Computed values

Q: What does PET-OMat-S (machine-learned potential) give for Cu2NF (P-4m2) (-1.5% biaxial strain in the (001) plane)?
A: The strain energy is 2.016 meV/atom and the mean in-plane normal stress in the tension-positive convention is -1.841 GPa.

Task: estimate the SevenNet-l3i5 (machine-learned potential) result for Ru2P (Pnma) (+1% biaxial strain in the (001) plane).
Answer: strain energy 0.992 meV/atom and mean in-plane normal stress in the tension-positive convention 1.181 GPa

Task: estimate the r2SCAN+D3(BJ) result for tetragonal BaTiO3 (+0.8% biaxial strain in the (100) plane).
Answer: strain energy 1.199 meV/atom and mean in-plane normal stress in the tension-positive convention 1.852 GPa

Task: estimate the PET-MAD-S 1.6 (machine-learned potential) result for YSc2AlN4 (C2) (+1.5% biaxial strain in the (100) plane).
Answer: strain energy 7.195 meV/atom and mean in-plane normal stress in the tension-positive convention 6.447 GPa